| compound | symmetry | case | method | remark | result |
|---|---|---|---|---|---|
| ordered Na2AgP0.5Sb0.5 | No. 38 | Si_Sb, 1/4 substitution | DFT (PBEsol) | - | ΔE_sub 1.85 eV |
| Ta15Ru | Pm-3m | - | r2SCAN meta-GGA | - | a 6.567 Å |
| NiCu2Al | No. 160 | (11-20) face, 5.2-Å-thick slab | DFT (PBEsol) | - | work function φ 4.32 eV |
| lithium hexafluoroplumbate(IV) | No. 146 | - | DFT (PBEsol) | doubtful | theoretical widest gap in the density of states around E_F 4.286 eV |
| Hf4TiSSe9 | Cm | sheet, 1 layer | HSEsol | - | theoretical minimum direct band gap 0.906 eV |
| Hf2S3Se | Pm | - | HSE06+D3 | - | theoretical minimum direct band gap 1.714 eV; harmonic mean of the directional hole effective masses 0.341 m_0 |
| TaCoNi | No. 107 | (100) face, 6.2-Å-thick slab | DFT-LDA | doubtful: it includes the strain energy of another functional's geometry | surface energy 3.40 J m-2 |
| ordered SbGaS0.5Te2Se0.5 | No. 8 | - | rev-vdW-DF2 | - | cell volume per atom 28.0 Å³/atom |
| Hf3Ru4Al | No. 166 | neutral Vac_Ru (14-fold site), 32-atom cell, μ_i = μ_i(pure element) | PET-OMAD-S (machine-learned potential) | - | energy of formation 2.46 eV |
| SrCuO6I | P312 | - | r2SCAN meta-GGA | - | electron band mass 2.35 m_0 |
| PbF3 | No. 225 | - | HSEsol | - | harmonic mean of the directional hole effective masses 0.794 m_0 |
| Li2SeI6 | No. 148 | nanosheet, N = 3 layers | rVV10 | - | theoretical minimum direct band gap 1.384 eV |